Simulation summary

## TiRuRhIn (R-3m), temperature: 300
scattering in proportion to the density of states in r²SCAN with spin-orbit coupling results
Seebeck coefficient α (no doping, 300 K, 1/τ ∝ DOS): 29 μV K⁻¹